Task: estimate the r2SCAN meta-GGA result for the (101) surface of NbOsSi [Pnma].
Answer: E_surf 2.55 J/m2

Task: estimate the r2SCAN+rVV10 result for the rhombohedral Bi2TeSe2 (01-18) surface [No. 160].
Answer: E_surf 0.40 J/m2

Q: What does r2SCAN meta-GGA give for the rhombohedral Co3Ga2 (01-12) surface [No. 166]?
A: The E_surf is 1.64 J/m2.

Q: What does r2SCAN+rVV10 give for the monoclinic Cs4KBi4 (401) surface [No. 12]?
A: The E_surf is 0.25 J/m2.

Q: What does r2SCAN meta-GGA give for the orthorhombic yttrium nickelate perovskite (001) surface?
A: The E_surf is 1.56 J/m2.

Task: estimate the r2SCAN+rVV10 result for the orthorhombic Bi2TiO5 (010) surface [No. 36].
Answer: E_surf 0.89 J/m2

Q: What does r2SCAN meta-GGA give for the rhombohedral ordered Mg0.25Cd0.75Te0.9375Se0.0625 (31-42) surface [No. 160]?
A: The E_surf is 0.44 J/m2.

Q: What does r2SCAN meta-GGA give for the monoclinic CuAlTeSe (20-1) surface [No. 9]?
A: The E_surf is 0.42 J/m2.

Q: What does r2SCAN meta-GGA give for the beta-niobium subnitride (10-10) surface?
A: The E_surf is 2.85 J/m2.

Task: estimate the r2SCAN meta-GGA result for the orthorhombic perovskite lutetium cobalt oxide (100) surface (spin-paired calculation).
Answer: E_surf 1.92 J/m2

Q: What does RPBE give for the (013) surface plane of orthorhombic Co2Ge (dicobalt germanide) [No. 62]?
A: The E_surf is 1.35 J/m2.

Q: What does DFT (PBEsol) give for the tetragonal ZrCo2Si2 (001) surface [No. 139] (spin-paired calculation)?
A: The E_surf is 2.30 J/m2.

Q: What does r2SCAN+rVV10 give for the tetragonal ordered Sn0.5Ge0.5O2 (110) surface [No. 113]?
A: The E_surf is 1.40 J/m2.

Task: estimate the r2SCAN meta-GGA result for the (210) surface of BaBiO3 [Pm-3m].
Answer: E_surf 0.58 J/m2

Q: What does r2SCAN+rVV10 give for the rhombohedral PbSn2As2 (01-18) surface [No. 166]?
A: The E_surf is 0.51 J/m2.

Q: What does r2SCAN meta-GGA give for the (201) surface of Nb14S5 [Pnma]?
A: The E_surf is 1.76 J/m2.

Q: What does r2SCAN meta-GGA give for the defect chalcopyrite cadmium aluminum sulfide (110) surface [No. 82]?
A: The E_surf is 0.72 J/m2.

Q: What does r2SCAN meta-GGA give for the tetragonal Ta5W4 (211) surface [No. 139]?
A: The E_surf is 3.32 J/m2.

Task: estimate the r2SCAN+rVV10 result for the (110) surface of Rb2SiS3 [C2/m] (remark: perhaps lowered by a distortion).
Answer: E_surf 0.28 J/m2

Q: What does r2SCAN+D4 give for the monoclinic Sb2TeS6 (310) surface [No. 12] (remark: perhaps lowered by a distortion)?
A: The E_surf is 0.23 J/m2.

Task: estimate the r2SCAN meta-GGA result for the monoclinic Ca3Pd7Si4 (111) surface [No. 12].
Answer: E_surf 1.15 J/m2

Task: estimate the r2SCAN meta-GGA result for the cubic La3ThN4 (310) surface [No. 221].
Answer: E_surf 0.96 J/m2

Task: estimate the r2SCAN meta-GGA result for the trigonal Mn2Pd7Sn3 (01-13) surface [No. 164].
Answer: E_surf 1.24 J/m2

Task: estimate the r2SCAN meta-GGA result for the hexagonal Zr6FeTe2 (21-30) surface [No. 189].
Answer: E_surf 1.30 J/m2

Q: What does r2SCAN meta-GGA give for the tetragonal Gd4SiS3 (100) surface [No. 139]?
A: The E_surf is 0.74 J/m2.

Task: estimate the r2SCAN+rVV10 result for the monoclinic Bi4Sb3Te (10-2) surface [No. 6].
Answer: E_surf 0.40 J/m2

Task: estimate the r2SCAN meta-GGA result for the trigonal La2Al7 (10-11) surface [No. 164].
Answer: E_surf 1.03 J/m2

Task: estimate the r2SCAN meta-GGA result for the (011) surface of Al16Ti7NbO40 [Fmm2].
Answer: E_surf 1.01 J/m2

Q: What does r2SCAN meta-GGA give for the (100) surface of Fe5Al8 [I-43m]?
A: The E_surf is 1.64 J/m2.

Task: estimate the r2SCAN meta-GGA result for the hexagonal Eu3H (10-11) surface [No. 193].
Answer: E_surf 0.65 J/m2

Q: What does RPBE give for the monoclinic In5Bi2Te (20-1) surface [No. 8]?
A: The E_surf is 0.14 J/m2.

Task: estimate the r2SCAN+D4 result for the rhombohedral Sb4SeS2 (10-17) surface [No. 166].
Answer: E_surf 0.44 J/m2